Calculated properties

Crystal & Symmetry & Method & Result \\
\hline
monoclinic Hf$_{4}$TaMo$_{3}$Ge$_{4}$ & Pm & r2SCAN & avg. distance from Mo to its 6 NNs 2.665 Å; avg. distance from Ta to its 6 NNs 2.679 Å \\
orthorhombic MoPb$_{3}$O$_{8}$ & Immm & r2SCAN & avg. distance from Mo to its 6 NNs 1.954 Å \\
monoclinic W$_{2}$Mo$_{2}$S$_{2}$Te$_{5}$Se & Cm & r2SCAN+D3(BJ) & avg. distance from Mo to its 6 NNs 2.633 Å \\
orthorhombic TaMoW$_{2}$Se$_{8}$ & Pmm2 & r2SCAN+D3(BJ) & avg. distance from Mo to its 6 NNs 2.537 Å \\
orthorhombic Zr$_{2}$V$_{2}$MoIr & Cmcm & r2SCAN & avg. distance from Mo to its 6 NNs 2.620 Å \\
monoclinic NbMoWSe$_{6}$ & Cm & r2SCAN+D3(BJ) & avg. distance from Mo to its 6 NNs 2.536 Å; avg. distance from W to its 6 NNs 2.532 Å \\
Nb2MoWSe8 & Pm & r2SCAN+D3(BJ) & avg. distance from Mo to its 6 NNs 2.546 Å; avg. distance from W to its 6 NNs 2.542 Å \\
Mo3Ti2S5Se5 & Cm & r2SCAN+rVV10 & avg. distance from Mo to its 6 NNs 2.515 Å \\